Relaxed structures from a DFT study of AlH2(Me-amd) adsorbed on Al/Cu-terminated η2-CuAl(001) (axes b < c < a)

They can include metastable forms and reference structures, such as a clean host or a free molecule. Learned potentials proposed many of the starting structures, and made any amorphous part.

A slab (Al61C4Cu55H11N2), relaxed in rev-vdW-DF2 with the first 80 atoms held:
133
Lattice="11.861 0 0 -5.7262 10.3872 0 0 0 30" pbc="T T F"
Al 3.222 1.439 6
Cu 5.719 1.651 6.026
Al -0.295 3.516 6
Cu 2.202 3.728 6.026
Al 8.048 5.594 6
Cu -1.315 5.806 6.026
Al 4.531 7.671 6
Cu 7.028 7.883 6.026
Al 1.013 9.749 6
Cu 3.511 9.961 6.026
Al 8.217 1.863 6.053
Al 4.699 3.94 6.053
Al 1.182 6.018 6.053
Al -2.335 8.095 6.053
Al 6.008 10.173 6.053
Cu 1.074 1.818 7.314
Cu 9.417 3.895 7.314
Cu 5.9 5.973 7.314
Cu 2.382 8.05 7.314
Cu -1.135 10.128 7.314
Cu 10.333 1.429 7.399
Cu 6.815 3.507 7.399
Cu 3.298 5.584 7.399
Cu -0.219 7.662 7.399
Cu -3.737 9.739 7.399
Al 5.745 1.694 8.638
Al 2.228 3.772 8.638
Al -1.29 5.849 8.638
Al 7.054 7.926 8.638
Al 3.536 10.004 8.638
Al 2.954 0.985 8.86
Al -0.563 3.063 8.86
Al 7.78 5.14 8.86
Al 4.263 7.217 8.86
Al 0.745 9.295 8.86
Al 0.163 0.276 9.083
Al 8.507 2.353 9.083
Al 4.989 4.431 9.083
Al 1.472 6.508 9.083
Al -2.046 8.586 9.083
Cu 7.436 0.541 10.321
Cu 3.919 2.618 10.321
Cu 0.401 4.696 10.321
Cu -3.116 6.773 10.321
Cu 5.227 8.851 10.321
Cu 4.834 0.152 10.406
Cu 1.317 2.229 10.406
Cu -2.201 4.307 10.406
Cu 6.143 6.384 10.406
Cu 2.625 8.462 10.406
Al 9.552 0.107 11.668
Cu 0.189 0.319 11.694
Al 2.686 0.531 11.72
Al 6.035 2.185 11.668
Cu 8.532 2.397 11.694
Al -0.832 2.608 11.72
Al 2.517 4.262 11.668
Cu 5.015 4.474 11.694
Al 7.512 4.686 11.72
Al -1 6.34 11.668
Cu 1.497 6.551 11.694
Al 3.995 6.763 11.72
Al -4.518 8.417 11.668
Cu -2.02 8.629 11.694
Al 0.477 8.841 11.72
Cu 7.404 0.486 12.982
Cu 3.886 2.564 12.982
Cu 0.369 4.641 12.982
Cu -3.148 6.718 12.982
Cu 5.195 8.796 12.982
Cu 4.802 0.097 13.067
Cu 1.284 2.175 13.067
Cu -2.233 4.252 13.067
Cu 6.111 6.33 13.067
Cu 2.593 8.407 13.067
Al 0.214 0.362 14.305
Al 8.557 2.44 14.305
Al 5.04 4.517 14.305
Al 1.523 6.595 14.305
Al -1.995 8.672 14.305
Al 5.786 1.761 14.528
Al 7.085 7.995 14.528
Al 3.574 10.068 14.546
Al 2.242 3.835 14.566
Al -1.237 5.897 14.551
Al 3.003 1.014 14.739
Al -0.535 3.103 14.734
Al 7.781 5.194 14.734
Al 4.287 7.266 14.746
Al 0.774 9.346 14.747
Cu 10.256 1.305 16.079
Cu 6.745 3.363 16.063
Cu 3.194 5.464 16.078
Cu -2.871 7.21 16.138
Cu -0.273 7.516 16.056
Cu -3.818 9.601 16.062
Cu 7.705 0.987 16.192
Cu 4.176 3.051 16.162
Cu 5.487 9.304 16.189
Cu 0.675 5.142 16.253
Al 5.419 5.179 17.035
Al 0.615 1.028 17.109
Al 8.951 3.11 17.135
Al -1.615 9.268 17.12
Cu 3.073 1.1 17.244
Cu -0.449 3.242 17.236
Cu 7.84 5.305 17.247
Cu 4.349 7.383 17.247
Cu 0.836 9.451 17.246
Al 5.517 1.305 17.306
Al 6.833 7.556 17.319
Al 3.288 9.592 17.304
Al -1.6 5.551 17.404
Al 1.859 7.183 17.373
Al 2.105 3.352 17.452
Al 0.547 5.134 18.866
H -0.995 5.968 19
H 1.404 6.597 19.04
N 2.221 3.999 19.432
H 3.924 5.217 19.356
H 4.291 3.509 19.742
C 3.575 4.332 19.909
C 1.396 3.336 20.326
N 0.182 3.832 20.276
H 1.882 1.29 20.396
H -1.142 2.195 20.541
H -1.866 3.819 20.631
C -0.983 3.225 20.897
H 3.559 4.594 20.979
C 1.833 2.144 21.1
H 2.846 2.279 21.502
H 1.142 1.896 21.914
H -0.883 3.215 21.994

A slab (Al61C4Cu55H11N2), relaxed in rev-vdW-DF2 with the first 80 atoms held:
133
Lattice="11.861 0 0 -5.7262 10.3872 0 0 0 30" pbc="T T F"
Al 3.222 1.439 6
Cu 5.719 1.651 6.026
Al -0.295 3.516 6
Cu 2.202 3.728 6.026
Al 8.048 5.594 6
Cu -1.315 5.806 6.026
Al 4.531 7.671 6
Cu 7.028 7.883 6.026
Al 1.013 9.749 6
Cu 3.511 9.961 6.026
Al 8.217 1.863 6.053
Al 4.699 3.94 6.053
Al 1.182 6.018 6.053
Al -2.335 8.095 6.053
Al 6.008 10.173 6.053
Cu 1.074 1.818 7.314
Cu 9.417 3.895 7.314
Cu 5.9 5.973 7.314
Cu 2.382 8.05 7.314
Cu -1.135 10.128 7.314
Cu 10.333 1.429 7.399
Cu 6.815 3.507 7.399
Cu 3.298 5.584 7.399
Cu -0.219 7.662 7.399
Cu -3.737 9.739 7.399
Al 5.745 1.694 8.638
Al 2.228 3.772 8.638
Al -1.29 5.849 8.638
Al 7.054 7.926 8.638
Al 3.536 10.004 8.638
Al 2.954 0.985 8.86
Al -0.563 3.063 8.86
Al 7.78 5.14 8.86
Al 4.263 7.217 8.86
Al 0.745 9.295 8.86
Al 0.163 0.276 9.083
Al 8.507 2.353 9.083
Al 4.989 4.431 9.083
Al 1.472 6.508 9.083
Al -2.046 8.586 9.083
Cu 7.436 0.541 10.321
Cu 3.919 2.618 10.321
Cu 0.401 4.696 10.321
Cu -3.116 6.773 10.321
Cu 5.227 8.851 10.321
Cu 4.834 0.152 10.406
Cu 1.317 2.229 10.406
Cu -2.201 4.307 10.406
Cu 6.143 6.384 10.406
Cu 2.625 8.462 10.406
Al 9.552 0.107 11.668
Cu 0.189 0.319 11.694
Al 2.686 0.531 11.72
Al 6.035 2.185 11.668
Cu 8.532 2.397 11.694
Al -0.832 2.608 11.72
Al 2.517 4.262 11.668
Cu 5.015 4.474 11.694
Al 7.512 4.686 11.72
Al -1 6.34 11.668
Cu 1.497 6.551 11.694
Al 3.995 6.763 11.72
Al -4.518 8.417 11.668
Cu -2.02 8.629 11.694
Al 0.477 8.841 11.72
Cu 7.404 0.486 12.982
Cu 3.886 2.564 12.982
Cu 0.369 4.641 12.982
Cu -3.148 6.718 12.982
Cu 5.195 8.796 12.982
Cu 4.802 0.097 13.067
Cu 1.284 2.175 13.067
Cu -2.233 4.252 13.067
Cu 6.111 6.33 13.067
Cu 2.593 8.407 13.067
Al 0.214 0.362 14.305
Al 8.557 2.44 14.305
Al 5.04 4.517 14.305
Al 1.523 6.595 14.305
Al -1.995 8.672 14.305
Al 5.79 1.767 14.528
Al 2.265 3.835 14.531
Al -1.248 5.924 14.528
Al 7.128 7.956 14.538
Al 3.526 10.084 14.538
Al 2.984 1.042 14.745
Al -0.528 3.116 14.745
Al 4.273 7.235 14.748
Al 7.843 5.184 14.768
Al 0.753 9.371 14.768
Cu 10.28 1.29 16.026
Cu 5.435 9.202 15.966
Cu -3.834 9.626 16.026
Cu 6.742 3.376 16.06
Cu 3.21 5.434 16.054
Cu -0.298 7.534 16.06
Cu 7.74 0.992 16.233
Cu 4.172 3.051 16.187
Cu 0.658 5.127 16.187
Cu -2.868 7.257 16.233
Al 8.932 3.1 17.094
Al 5.448 5.184 17.063
Al 1.91 7.274 17.063
Al -1.598 9.318 17.095
Cu 3.024 1.11 17.245
Cu -0.488 3.184 17.245
Al 5.523 1.304 17.3
Al 1.939 3.283 17.261
Cu 7.842 5.387 17.284
Al -1.525 5.466 17.3
Cu 4.338 7.344 17.293
Cu 0.932 9.469 17.284
Al 0.452 0.766 17.427
Al 6.853 7.811 17.5
Al 3.531 9.772 17.5
H 4.117 6.971 18.899
C 6.03 10.209 19.181
N 6.572 8.742 19.26
N 4.483 9.975 19.26
H 9.55 1.559 19.778
Al 4.827 8.173 19.84
H -3.244 9.117 19.777
H 8.385 0.247 20.076
C 9.452 0.516 20.129
H -3.83 7.463 20.075
C -4.11 8.527 20.128
H 1.473 0.766 20.312
H -0.041 1.659 20.312
C 0.381 0.645 20.369
H 9.762 0.467 21.183
H -4.303 8.775 21.183
H 0.131 0.221 21.358
H 4.625 7.83 21.385

A slab (Al61C4Cu55H11N2), relaxed in rev-vdW-DF2 with the first 80 atoms held:
133
Lattice="11.861 0 0 -5.7262 10.3872 0 0 0 30" pbc="T T F"
Al 3.222 1.439 6
Cu 5.719 1.651 6.026
Al -0.295 3.516 6
Cu 2.202 3.728 6.026
Al 8.048 5.594 6
Cu -1.315 5.806 6.026
Al 4.531 7.671 6
Cu 7.028 7.883 6.026
Al 1.013 9.749 6
Cu 3.511 9.961 6.026
Al 8.217 1.863 6.053
Al 4.699 3.94 6.053
Al 1.182 6.018 6.053
Al -2.335 8.095 6.053
Al 6.008 10.173 6.053
Cu 1.074 1.818 7.314
Cu 9.417 3.895 7.314
Cu 5.9 5.973 7.314
Cu 2.382 8.05 7.314
Cu -1.135 10.128 7.314
Cu 10.333 1.429 7.399
Cu 6.815 3.507 7.399
Cu 3.298 5.584 7.399
Cu -0.219 7.662 7.399
Cu -3.737 9.739 7.399
Al 5.745 1.694 8.638
Al 2.228 3.772 8.638
Al -1.29 5.849 8.638
Al 7.054 7.926 8.638
Al 3.536 10.004 8.638
Al 2.954 0.985 8.86
Al -0.563 3.063 8.86
Al 7.78 5.14 8.86
Al 4.263 7.217 8.86
Al 0.745 9.295 8.86
Al 0.163 0.276 9.083
Al 8.507 2.353 9.083
Al 4.989 4.431 9.083
Al 1.472 6.508 9.083
Al -2.046 8.586 9.083
Cu 7.436 0.541 10.321
Cu 3.919 2.618 10.321
Cu 0.401 4.696 10.321
Cu -3.116 6.773 10.321
Cu 5.227 8.851 10.321
Cu 4.834 0.152 10.406
Cu 1.317 2.229 10.406
Cu -2.201 4.307 10.406
Cu 6.143 6.384 10.406
Cu 2.625 8.462 10.406
Al 9.552 0.107 11.668
Cu 0.189 0.319 11.694
Al 2.686 0.531 11.72
Al 6.035 2.185 11.668
Cu 8.532 2.397 11.694
Al -0.832 2.608 11.72
Al 2.517 4.262 11.668
Cu 5.015 4.474 11.694
Al 7.512 4.686 11.72
Al -1 6.34 11.668
Cu 1.497 6.551 11.694
Al 3.995 6.763 11.72
Al -4.518 8.417 11.668
Cu -2.02 8.629 11.694
Al 0.477 8.841 11.72
Cu 7.404 0.486 12.982
Cu 3.886 2.564 12.982
Cu 0.369 4.641 12.982
Cu -3.148 6.718 12.982
Cu 5.195 8.796 12.982
Cu 4.802 0.097 13.067
Cu 1.284 2.175 13.067
Cu -2.233 4.252 13.067
Cu 6.111 6.33 13.067
Cu 2.593 8.407 13.067
Al 0.214 0.362 14.305
Al 8.557 2.44 14.305
Al 5.04 4.517 14.305
Al 1.523 6.595 14.305
Al -1.995 8.672 14.305
Al 5.797 1.767 14.512
Al -1.256 5.926 14.519
Al 7.082 8.004 14.524
Al 3.578 10.076 14.549
Al 2.261 3.803 14.557
Al 3.004 1.007 14.729
Al 7.773 5.186 14.725
Al -0.534 3.11 14.784
Al 4.285 7.275 14.752
Al 0.774 9.34 14.757
Cu 3.187 5.455 16.042
Cu 10.268 1.308 16.095
Cu 6.747 3.344 16.072
Cu 0.644 5.098 16.085
Cu -2.886 7.22 16.136
Cu -0.278 7.49 16.087
Cu -3.841 9.616 16.066
Cu 7.714 0.963 16.205
Cu 4.163 3.055 16.157
Cu 5.472 9.297 16.197
Al 0.612 1.049 17.146
Al 5.405 5.155 17.054
Al -1.639 9.291 17.095
Cu 3.04 1.157 17.222
Al 5.507 1.27 17.246
Al 8.964 3.1 17.159
Cu 7.84 5.294 17.215
Cu -0.423 3.261 17.348
Al -1.579 5.538 17.348
Cu 4.33 7.348 17.256
Al 6.815 7.54 17.307
Cu 0.829 9.391 17.259
Al 3.259 9.524 17.291
Al 1.814 7.012 17.417
Al 2.08 3.487 17.535
H -1.178 5.938 18.984
N 2.722 4.186 19.331
Al 0.017 4.69 19.276
N 1.467 6.138 19.332
H 3.475 2.274 19.711
H 4.722 3.533 19.746
C 2.555 5.405 19.808
H 0.122 7.684 19.789
C 3.676 3.308 20.022
C 1.045 7.265 20.21
H 1.792 8.073 20.235
H 3.584 7.067 20.673
H -0.105 4.342 20.838
H 4.451 5.522 20.819
C 3.461 5.991 20.846
H 3.561 3.383 21.113
H 0.842 6.911 21.233
H 3.041 5.859 21.858

A slab (Al61C4Cu55H11N2), relaxed in rev-vdW-DF2 with the first 80 atoms held:
133
Lattice="11.861 0 0 -5.7262 10.3872 0 0 0 30" pbc="T T F"
Al 3.222 1.439 6
Cu 5.719 1.651 6.026
Al -0.295 3.516 6
Cu 2.202 3.728 6.026
Al 8.048 5.594 6
Cu -1.315 5.806 6.026
Al 4.531 7.671 6
Cu 7.028 7.883 6.026
Al 1.013 9.749 6
Cu 3.511 9.961 6.026
Al 8.217 1.863 6.053
Al 4.699 3.94 6.053
Al 1.182 6.018 6.053
Al -2.335 8.095 6.053
Al 6.008 10.173 6.053
Cu 1.074 1.818 7.314
Cu 9.417 3.895 7.314
Cu 5.9 5.973 7.314
Cu 2.382 8.05 7.314
Cu -1.135 10.128 7.314
Cu 10.333 1.429 7.399
Cu 6.815 3.507 7.399
Cu 3.298 5.584 7.399
Cu -0.219 7.662 7.399
Cu -3.737 9.739 7.399
Al 5.745 1.694 8.638
Al 2.228 3.772 8.638
Al -1.29 5.849 8.638
Al 7.054 7.926 8.638
Al 3.536 10.004 8.638
Al 2.954 0.985 8.86
Al -0.563 3.063 8.86
Al 7.78 5.14 8.86
Al 4.263 7.217 8.86
Al 0.745 9.295 8.86
Al 0.163 0.276 9.083
Al 8.507 2.353 9.083
Al 4.989 4.431 9.083
Al 1.472 6.508 9.083
Al -2.046 8.586 9.083
Cu 7.436 0.541 10.321
Cu 3.919 2.618 10.321
Cu 0.401 4.696 10.321
Cu -3.116 6.773 10.321
Cu 5.227 8.851 10.321
Cu 4.834 0.152 10.406
Cu 1.317 2.229 10.406
Cu -2.201 4.307 10.406
Cu 6.143 6.384 10.406
Cu 2.625 8.462 10.406
Al 9.552 0.107 11.668
Cu 0.189 0.319 11.694
Al 2.686 0.531 11.72
Al 6.035 2.185 11.668
Cu 8.532 2.397 11.694
Al -0.832 2.608 11.72
Al 2.517 4.262 11.668
Cu 5.015 4.474 11.694
Al 7.512 4.686 11.72
Al -1 6.34 11.668
Cu 1.497 6.551 11.694
Al 3.995 6.763 11.72
Al -4.518 8.417 11.668
Cu -2.02 8.629 11.694
Al 0.477 8.841 11.72
Cu 7.404 0.486 12.982
Cu 3.886 2.564 12.982
Cu 0.369 4.641 12.982
Cu -3.148 6.718 12.982
Cu 5.195 8.796 12.982
Cu 4.802 0.097 13.067
Cu 1.284 2.175 13.067
Cu -2.233 4.252 13.067
Cu 6.111 6.33 13.067
Cu 2.593 8.407 13.067
Al 0.214 0.362 14.305
Al 8.557 2.44 14.305
Al 5.04 4.517 14.305
Al 1.523 6.595 14.305
Al -1.995 8.672 14.305
Al 5.794 1.753 14.525
Al 2.255 3.854 14.529
Al 7.096 7.999 14.516
Al 3.574 10.07 14.549
Al -1.251 5.873 14.589
Al 2.996 1.007 14.726
Al 7.775 5.192 14.725
Al 4.294 7.266 14.749
Al 0.776 9.341 14.749
Al -0.533 3.113 14.754
Cu 10.262 1.31 16.084
Cu 4.192 3.032 16.12
Cu 6.74 3.364 16.061
Cu 3.187 5.464 16.067
Cu -2.853 7.193 16.149
Cu -0.274 7.51 16.079
Cu -3.829 9.598 16.063
Cu 7.713 0.989 16.194
Cu 5.482 9.302 16.189
Cu 0.649 5.151 16.25
Al -1.59 9.307 17.037
Al 8.959 3.132 17.118
Al 5.38 5.132 17.114
Al 0.597 1.01 17.161
Cu 3.077 1.087 17.235
Cu 7.829 5.3 17.219
Cu 4.349 7.369 17.249
Al 5.529 1.318 17.316
Cu -0.463 3.26 17.278
Al 2.119 3.296 17.34
Al 6.816 7.528 17.269
Cu 0.851 9.453 17.251
Al 3.299 9.593 17.311
Al 1.864 7.186 17.379
Al -1.594 5.6 17.586
Al 0.84 4.976 18.785
H 2.262 4.024 18.961
H 1.529 6.508 19.034
H -1.972 8.155 19.247
N -1.481 6.138 19.537
H -3.331 7.19 19.855
C -2.238 7.331 19.929
N -0.118 4.499 20.347
C -1.195 5.261 20.518
H 1.087 2.876 20.862
H -1.971 7.661 20.944
H -0.647 2.587 21.118
C 0.151 3.343 21.194
C -2.055 5.101 21.738
H -2.97 5.697 21.674
H 9.521 4.042 21.836
H 0.266 3.632 22.251
H -1.511 5.376 22.656
